monoclinic Ag₂InGaTe₂Se₂ (C2) | r2SCAN+rVV10, harmonic | lowest optical phonon at Γ (negative if imaginary) by r2SCAN 17 cm⁻¹ | highest phonon at Γ without the LO shift by r2SCAN 228 cm⁻¹ | lowest phonon among the waves that double the cell (negative if imaginary) by r2SCAN 18 cm⁻¹ | most imaginary phonon (negative, or 0 if there is none) by r2SCAN 0 cm⁻¹ | top of the phonon spectrum by r2SCAN 241 cm⁻¹ | mean phonon frequency by r2SCAN 119 cm⁻¹
hexagonal RbAlP (rubidium aluminum phosphide) (P6₃/mmc) | HSE | calculated band gap 0.00 eV
hexagonal intermetallic Nb₂AuAl₃ (P6₃/mmc) | r²SCAN | shear modulus 106 GPa | Young's modulus 262 GPa
rhombohedral CdAlSbTe (R3m) | Boltzmann equation in r2SCAN+rVV10 | share of the lattice thermal conductivity that is tunnelling between modes at 300 K by the Boltzmann equation in r2SCAN 0.46 % | ratio of the best direction's lattice thermal conductivity to the worst's at 300 K by the Boltzmann equation in r2SCAN 1.38 | lattice thermal conductivity in its worst direction at 300 K by the Boltzmann equation in r2SCAN 6.55 W/(m K) | mean width of the phonons, as a share of their frequency, at 300 K by the Boltzmann equation in r2SCAN 0.99 % | mean lattice thermal conductivity in r2SCAN with dispersion forces at 300 K 8.21 W/(m K)
orthorhombic Tl₂PdSe₂ (thallium palladium selenide) (Pbam), (130) facet | r²SCAN | surface energy 0.29 J/m2
Hf4AlP (P4/mcc) | r²SCAN | formation energy -0.71 eV/atom
brannerite-type manganese metavanadate | r2SCAN+U | free path beyond which half of the heat is carried at 300 K by the Boltzmann equation in r2SCAN+U 4.3 nm | share of the heat-carrying phonons' scattering that is by four-phonon collisions at 300 K by the Boltzmann equation in r2SCAN+U 9.6 % | rise in the lattice thermal conductivity in r2SCAN+U at 300 K with one isotope of each element 0.1 %
monoclinic magnesium thiocyanate (C2/m), (001) facet | r²SCAN | ionization potential 6.80 eV
tetragonal Co₄Be₃B (cobalt beryllium boride) (P4/mmm) | r²SCAN | volume 8.2 Å³/atom
orthorhombic AgMnVO₄ (silver manganese vanadium oxide) (Pnma) | derived from Berry phases for the Born charges (r2SCAN+U) | largest principal Born charge of V 4.32 e
orthorhombic Gd₃FeO₆ (gadolinium iron oxide) (Cmc2₁) | Boltzmann equation in r2SCAN+U (remark: without scattering by spins) | ratio of the best direction's lattice thermal conductivity to the worst's at 600 K by the Boltzmann equation in r2SCAN+U 1.49 | lattice thermal conductivity in its worst direction at 600 K by the Boltzmann equation in r2SCAN+U 2.07 W/(m K) | mean lattice thermal conductivity in r2SCAN+U at 600 K 2.52 W/(m K)
CdZnAlSbTe2 (Cm), temperature: 300 | HSE | lattice thermal conductivity along c at 300 K by the Boltzmann equation in HSE06 6.25 W/(m K)